First-principles data

Q: What does r2SCAN+rVV10 give for CoCp2 adsorbed on chlorinated rutile TiO2(110), with 2.6 terminal Cl and 2.6 bridging Cl per nm² (non-dissociative adsorption, θ = 0.87 nm⁻²) (remark: a self-trapped state could be lower; the gap nearly closes, so it's sensitive to the cell and method)?
A: The distortion energy of the surface on adsorption is 0.68 eV, the deformation energy of the adsorbate is 0.29 eV, the interaction energy of adsorbate and substrate frozen in their adsorbed geometries is -3.15 eV and the nonlocal correlation contribution to the adsorption energy (dispersion) is -0.60 eV.

Q: What does r2SCAN+rVV10 give for XeF₂ adsorbed on silicon (100)-(2×1) with one NH₂ and one H on every dimer, the NH₂ groups lined up on the same side of the row (non-dissociative adsorption, θ = 0.85 nm⁻²) (remark: at best metastable, as a reacted form is lower in r2SCAN+rVV10)?
A: The distortion energy of the surface on adsorption is 0.07 eV, the deformation energy of the adsorbate is 0.00 eV, the interaction energy of adsorbate and substrate frozen in their adsorbed geometries is -0.41 eV, the nonlocal correlation contribution to the adsorption energy (dispersion) is -0.18 eV, the adsorption ΔZPE is 0.01 eV and the ω_max of the adsorbate (harmonic) is 521 cm^-1.

Q: What does r2SCAN+rVV10 give for HBr on the bare surface of amorphous HfO₂ (non-dissociative adsorption, θ = 0.84 nm⁻²) (remark: one small patch, and a learned potential made the glass; at best metastable, as a reacted form is lower in r2SCAN+rVV10)?
A: The distortion energy of the surface on adsorption is 0.08 eV, the deformation energy of the adsorbate is 0.00 eV, the interaction energy of adsorbate and substrate frozen in their adsorbed geometries is -0.69 eV, the nonlocal correlation contribution to the adsorption energy (dispersion) is -0.18 eV, the adsorption ΔZPE is 0.04 eV and the ω_max of the adsorbate (harmonic) is 2583 cm^-1.

Q: What does r2SCAN+rVV10 give for SiF₄ on clean β-Si₃N₄(0001) (non-dissociative adsorption, θ = 0.67 nm⁻²) (remark: partly dissociated, with a bond stretched by over 18%; the surface is metastable, as it has a lower form; at best metastable, as a reacted form is lower in r2SCAN+rVV10)?
A: The distortion energy of the surface on adsorption is 0.82 eV, the deformation energy of the adsorbate is 3.13 eV, the interaction energy of adsorbate and substrate frozen in their adsorbed geometries is -4.91 eV, the nonlocal correlation contribution to the adsorption energy (dispersion) is -0.28 eV, the adsorption ΔZPE is 0.03 eV and the ω_max of the adsorbate (harmonic) is 1007 cm^-1.